First-principles data

## hydroxylated m-ZrO2(-111) at a bridging OH coverage of 4.5 nm⁻², Si atom (bonded to 4 F, and to 2 O of the surface) of intact adsorbed SiF4, at a coverage of 0.75/nm²
r2SCAN ΔSCF on r2SCAN+rVV10 geometries results
remark: its lab check passed, but had no case like this; a bond of the surface opens
BE(Si 2p3/2) relative to E_vac of the surface prior to adsorption (single-line experimental calibration): 107.96 eV

## clean (100) surface of copper, Si atom (in SiH2; bonded to 2 H, and to 4 Cu of the surface) of reacted SiH2I2 (split into SiH2 (on Cu) and 2 × I (on Cu)), at a coverage of 0.99/nm²
r2SCAN ΔSCF on r2SCAN+rVV10 geometries results
remark: its lab check passed, but had no case like this; other products may be lower
E_B(Si 2p3/2) (E_F = 0, calibrated to one experimental line): 99.04 eV

## clean Si0.5Ge0.5(100)-p(2×2) with buckled dimers, surface Si atom (bonded to Si and 2 Ge, and to N of the adsorbate; 0.4 Å below the adsorbate-free surface's top heavy atom) beside intact adsorbed SiMe3(NMe2), at a coverage of 0.82/nm²
HSE06 ΔSCF on r2SCAN+rVV10 geometries results
remark: its lab check passed, but had no case like this; one random arrangement of the alloy
BE(Si 2p3/2) relative to E_vac of the surface prior to adsorption (single-line experimental calibration): 104.97 eV
Si 2p3/2 binding energy shift relative to the substrate peak: 0.74 eV

## Si(100)-(2×1) with two H atoms per dimer, one at each end, surface Si atom (bonded to 4 Si, and to Cu of the adsorbate; 1.1 Å below the adsorbate-free surface's top heavy atom) beside the adsorbed product of the step Si-H* + Cu(dmap)2 → Si-Cu(dmap)* + Hdmap (dmap = 1-dimethylamino-2-propoxo), at a coverage of 0.85/nm²
r2SCAN ΔSCF on r2SCAN+rVV10 geometries results
remark: its lab check passed, but had no case like this; the product may have lower forms
BE(Si 2p3/2) relative to E_vac of the surface prior to adsorption (single-line experimental calibration): 104.05 eV
Si 2p3/2 binding energy shift relative to the substrate peak: 0.20 eV
Si 2p3/2 XPS shift due to initial-state effects, measured from the substrate's own peak: 0.19 eV
final-state component of the Si 2p3/2 CLS (referenced to the substrate line): 0.01 eV

## β-Ga2O3(010), fluorinated to 2.9 nm⁻² terminal and 8.7 nm⁻² bridging F, Si atom (in C3H9Si; bonded to 3 C, and to F of the surface) of reacted SiMe3Cl (split into C3H9Si (on F) and Cl (on Ga)), at a coverage of 0.73/nm²
r2SCAN ΔSCF on r2SCAN+rVV10 geometries results
remark: its lab check passed, but had no case like this; the surface is metastable, as it has a lower form; other products may be lower
BE(Si 2p3/2) relative to E_vac of the surface prior to adsorption (single-line experimental calibration): 107.50 eV

## bare, unpassivated (110) In0.5Ga0.5As, Si atom (in Cl5Si2; bonded to 3 Cl and Si) of reacted Si2Cl6 (split into Cl5Si2 (on As) and Cl (on Ga)), at a coverage of 0.69/nm²
PBEsol ΔSCF on r2SCAN+rVV10 geometries results
remark: its lab check passed, but had no case like this; the alloy is an ordered stand-in; other products may be lower
BE(Si 2p3/2) relative to E_vac of the surface prior to adsorption (single-line experimental calibration): 107.61 eV

## bare, unpassivated (100) TiN, Si atom (in C3H9Si; bonded to 3 C, and to N of the surface) of the adsorbed product of the step SiMe3(NHSiMe3) → SiMe3* + NHSiMe3*, at a coverage of 0.86/nm²
r2SCAN ΔSCF on r2SCAN+rVV10 geometries results
remark: its lab check passed, but had no case like this; the program warned about the relaxation's electronic state; the product may have lower forms; the hole is probably overscreened in this small cell
E_B(Si 2p3/2) (E_F = 0, calibrated to one experimental line): 101.72 eV

## bare NiSi(010), in the setting Pnma, whose b is the shortest axis, surface Si atom (bonded to 4 Ni and Si, and to C of the adsorbate; 0.2 Å above the adsorbate-free surface's top heavy atom; one of 2 alike) beside intact adsorbed dicobalt hexacarbonyl tert-butylacetylene, coverage 0.44 per nm²
PBEsol ΔSCF on r2SCAN+rVV10 geometries results
remark: its lab check passed, but had no case like this; the thin slab distorts; the surface is metastable, as it has a lower form; partly dissociated, with a bond stretched by over 18%; a bond of the surface opens
E_B(Si 2p3/2) (E_F = 0, calibrated to one experimental line): 99.56 eV
Si 2p3/2 binding energy shift relative to the substrate peak: -0.20 eV

## Ir(111) slab with a p(2×2) array of O adatoms in threefold fcc positions (¼ monolayer), Si atom (in C4H12N2Si; bonded to 2 N, and to O and Ir of the surface) of reacted SiH2(NMe2)2 (split into C4H12N2Si (on Ir and O), H (on O) and H (on Ir)), at a coverage of 0.98/nm²
RPBE ΔSCF on r2SCAN+rVV10 geometries results
remark: its lab check passed, but had no case like this; other products may be lower
E_B(Si 2p3/2) (E_F = 0, calibrated to one experimental line): 100.82 eV

## bare monoclinic HfO2(001), Si atom (in H7NSi3; bonded to 2 H and N, and to O of the surface; one of 2 alike) of reacted trisilylamine (split into H8NSi3 (on Hf and O) and H (on Hf)), coverage 0.95 per nm²
HSE06 ΔSCF on r2SCAN+rVV10 geometries results
remark: its lab check passed, but had no case like this; the surface is metastable, as it has a lower form; other products may be lower
BE(Si 2p3/2) relative to E_vac of the surface prior to adsorption (single-line experimental calibration): 107.02 eV

## clean β-Si3N4(0001) surface, surface Si atom (bonded to 3 N, and to C of the adsorbate; 0.2 Å below the adsorbate-free surface's top heavy atom) beside reacted SiH(NMe2)3 (split into C6H18N3Si (on N and Si) and H (on N)), at a coverage of 0.67/nm²
HSE06 ΔSCF on r2SCAN+rVV10 geometries results
remark: its lab check passed, but had no case like this; the surface is metastable, as it has a lower form; other products may be lower
BE(Si 2p3/2) relative to E_vac of the surface prior to adsorption (single-line experimental calibration): 105.98 eV
Si 2p3/2 binding energy shift relative to the substrate peak: -0.83 eV

## Ge(100)-(2×1), with one OH and one H on each dimer, and every OH on the same side of the row, Si atom (in C4H13N2Si; bonded to H and 2 N, and to O of the surface) of the adsorbed product of the step O-H* + SiH(NMe2)3 → O-SiH(NMe2)2* + HNMe2, coverage 0.78 per nm²
HSE06 ΔSCF on r2SCAN+rVV10 geometries results
remark: its lab check passed, but had no case like this; the product may have lower forms
BE(Si 2p3/2) relative to E_vac of the surface prior to adsorption (single-line experimental calibration): 105.78 eV

## clean (110) surface of tantalum, Si atom (bonded to N and 3 C; one of 2 alike) of intact adsorbed SiMe3(NHSiMe3), at a coverage of 0.81/nm²
PBEsol ΔSCF on r2SCAN+rVV10 geometries results
remark: its lab check passed, but had no case like this
E_B(Si 2p3/2) (E_F = 0, calibrated to one experimental line): 101.32 eV

## hydroxylated wurtzite ZnO(0001) with a bridging OH density of 5.6 × 10¹⁴ cm⁻², Si atom (bonded to 2 H and 2 I, and to O of the surface) of intact adsorbed SiH2I2, at a coverage of 0.92/nm²
r2SCAN ΔSCF on r2SCAN+rVV10 geometries results
remark: its lab check passed, but had no case like this; the slab has an unscreened polarization field; the slab's own field lowers the top's lines by roughly 0.2 eV against the substrate's; at best metastable, as a reacted form is lower; a bond of the surface opens
BE(Si 2p3/2) relative to E_vac of the surface prior to adsorption (single-line experimental calibration): 104.73 eV

## dried a-SiO2 slab with a free OH coverage of 1.4 nm⁻² and strained Si exposed at the surface, Si atom (bonded to 4 O) of intact adsorbed Si(OEt)4, at a coverage of 0.69/nm²
PBEsol ΔSCF on r2SCAN+rVV10 geometries results
remark: its lab check passed, but had no case like this; one small patch, and a learned potential made the glass; the surface is metastable, as it has a lower form; at best metastable, as a reacted form is lower
BE(Si 2p3/2) relative to E_vac of the surface prior to adsorption (single-line experimental calibration): 108.79 eV
Si 2p3/2 binding energy shift relative to the substrate peak: 0.22 eV

## clean (001) face of TiSi2 in the C54 structure, surface Si atom (bonded to Si and 4 Ti, and to C of the adsorbate; 0.1 Å above the adsorbate-free surface's top heavy atom) beside intact adsorbed RuCp2, at a coverage of 0.64/nm²
RPBE ΔSCF on r2SCAN+rVV10 geometries results
remark: its lab check passed, but had no case like this; the thin slab distorts; the surface is metastable, as it has a lower form; partly dissociated, with a bond stretched by over 18%; a bond of the surface opens
E_B(Si 2p3/2) (E_F = 0, calibrated to one experimental line): 99.36 eV
Si 2p3/2 binding energy shift relative to the substrate peak: 0.28 eV

## bare, unpassivated (111) Cu2O, Si atom (bonded to 3 C and Cl) of intact adsorbed SiMe3Cl, at a coverage of 0.81/nm²
r2SCAN ΔSCF on r2SCAN+rVV10 geometries results
remark: its lab check passed, but had no case like this; another termination may be more stable; the surface is metastable, as it has a lower form; includes a rearrangement of the slab; at best metastable, as a reacted form is lower; less sure, as electrons probably drifted into a level that the hole pulls down
BE(Si 2p3/2) relative to E_vac of the surface prior to adsorption (single-line experimental calibration): 106.90 eV

## bare Rh(111), Si atom (bonded to 4 Br) of intact adsorbed SiBr4, coverage 1.01 per nm²
PBEsol ΔSCF on r2SCAN+rVV10 geometries results
remark: its lab check passed, but had no case like this; at best metastable, as a reacted form is lower
E_B(Si 2p3/2) (E_F = 0, calibrated to one experimental line): 102.03 eV

## bare, unpassivated (10-10) AlN, Si atom (bonded to 2 H and 2 I, and to N of the surface) of intact adsorbed SiH2I2, at a coverage of 1.08/nm²
PBEsol ΔSCF on r2SCAN+rVV10 geometries results
remark: its lab check passed, but had no case like this; at best metastable, as a reacted form is lower
BE(Si 2p3/2) relative to E_vac of the surface prior to adsorption (single-line experimental calibration): 106.74 eV

## amorphous Al2O3 with 7.2 OH per nm², Si atom (in a molecule with no bond to the surface; bonded to 3 H and N; one of 3 alike) of intact adsorbed trisilylamine, coverage 0.90 per nm²
HSE06 ΔSCF on r2SCAN+rVV10 geometries results
remark: its lab check passed, but had no case like this; one small patch, and a learned potential made the glass; the surface is metastable, as it has a lower form
BE(Si 2p3/2) relative to E_vac of the surface prior to adsorption (single-line experimental calibration): 105.86 eV

## bare 4H-SiC(11-20), surface Si atom (bonded to 3 C, and to C of the adsorbate; 0.1 Å below the adsorbate-free surface's top heavy atom; Si-C 1.82 to 1.92 Å, Si-adsorbate C 1.91 Å) beside intact adsorbed aniline, coverage 0.93 per nm²
r2SCAN ΔSCF on r2SCAN+rVV10 geometries results
BE(Si 2p3/2) relative to E_vac of the surface prior to adsorption (single-line experimental calibration): 105.32 eV
Si 2p3/2 binding energy shift relative to the substrate peak: -0.22 eV
Si 2p3/2 XPS shift due to initial-state effects, measured from the substrate's own peak: -0.36 eV
final-state component of the Si 2p3/2 CLS (referenced to the substrate line): 0.14 eV

## Ru(0001), with a quarter layer of O in hcp hollows (2×2), Si atom (bonded to 4 Br, and to O of the surface) of intact adsorbed SiBr4, coverage 0.99 per nm²
r2SCAN ΔSCF on r2SCAN+rVV10 geometries results
remark: its lab check passed, but had no case like this; at best metastable, as a reacted form is lower
E_B(Si 2p3/2) (E_F = 0, calibrated to one experimental line): 102.17 eV

## clean (110) surface of molybdenum, Si atom (in C2H6FSi; bonded to F and 2 C, and to 2 Mo of the surface) of reacted SiMe3F (split into C2H6FSi (on Mo) and CH3 (on Mo)), at a coverage of 0.89/nm²
RPBE ΔSCF on r2SCAN+rVV10 geometries results
remark: its lab check passed, but had no case like this; other products may be lower
E_B(Si 2p3/2) (E_F = 0, calibrated to one experimental line): 100.58 eV

## Si-terminated bare CoSi2(111) surface (outermost trilayer Si-Co-Si), surface Si atom (bonded to 3 Co and 2 Si, and to N of the adsorbate; 0.1 Å above the adsorbate-free surface's top heavy atom; one of 3 alike) beside intact adsorbed ZrCp(NMe2)3, at a coverage of 0.91/nm²
RPBE ΔSCF on r2SCAN+rVV10 geometries results
remark: its lab check passed, but had no case like this; partly dissociated, with a bond stretched by over 18%
E_B(Si 2p3/2) (E_F = 0, calibrated to one experimental line): 99.48 eV
Si 2p3/2 binding energy shift relative to the substrate peak: -0.02 eV

## bare θ-TaN(0001), ending in Ta, Si atom (in C4H12NSi; bonded to N and 2 C, and to 2 Ta of the surface) of reacted SiMe2(NMe2)2 (split into C4H12NSi (on Ta) and C2H6N (on Ta)), coverage 1.12 per nm²
PBEsol ΔSCF on r2SCAN+rVV10 geometries results
remark: its lab check passed, but had no case like this; the surface is metastable, as it has a lower form; other products may be lower
E_B(Si 2p3/2) (E_F = 0, calibrated to one experimental line): 100.29 eV

## bare hexagonal La2O3(0001), Si atom (in C3H9Si; bonded to 3 C, and to O of the surface) of reacted SiMe3Cl (split into C3H9Si (on O) and Cl (on La)), coverage 0.83 per nm²
HSE06 ΔSCF on r2SCAN+rVV10 geometries results
remark: its lab check passed, but had no case like this; other products may be lower; a little less sure, as it converged slowly
BE(Si 2p3/2) relative to E_vac of the surface prior to adsorption (single-line experimental calibration): 105.56 eV